Co₂Ni₃Pd₂ in R3m, (112̄0) surface, film 5.1 angstroms in thickness by EAM (force field) => E_surf 1.9 J/m2
corundum-type In₂O₃, (0001) surface, film 9.7 angstroms in thickness by WC => E_surf 1.2 J/m2
Ge₃LaPt in I4mm, (100) surface, film 4.5 angstroms in thickness by WC (remark: doubtful: it includes the strain energy of another functional's geometry) => E_surf 0.9 J/m2
NiSe in P4₂/mnm, (100) surface, film 9.6 angstroms in thickness by PET-OMat-S (machine-learned potential) => E_surf 0.3 J/m2
rutile F₂Mg in P4₂/mnm, (101) surface, film 12.8 angstroms in thickness by DFT (r2SCAN) => E_surf 0.9 J/m2
AsBiNa₆ in P6̄m2, (112̄0) surface, film 7.9 angstroms in thickness by DFT (r2SCAN) => E_surf 0.4 J/m2
IrRh4 in R-3m, (10-11) surface, 9.3 Å film by hybrid DFT (HSE06) (remark: doubtful: it includes the strain energy of another functional's geometry) => E_surf 2.7 J/m2
AuLa₈Zn₂ in C2/m, (110) surface, film 10.0 angstroms in thickness by PBEsol+D3(BJ) (remark: doubtful: it includes the strain energy of another functional's geometry) => E_surf 1.3 J/m2
AgNbSe3 in Cmcm, (100) surface, 6.9 Å film by r²SCAN+SOC (remark: doubtful: it includes the strain energy of another functional's geometry) => E_surf 0.6 J/m2
AgMgSr₂ in P4/mmm, (110) surface, film 5.5 angstroms in thickness by HSE03+SOC (remark: doubtful: it includes the strain energy of another functional's geometry) => E_surf 0.4 J/m2
Cd5SSe3Te in R3m, (11-20) surface, 4.3 Å film by DFT (r2SCAN) => E_surf 0.3 J/m2
AgTlO2 in R-3m, (11-20) surface, 12.0 Å film by DFT (LDA) (remark: doubtful: it includes the strain energy of another functional's geometry) => E_surf 0.7 J/m2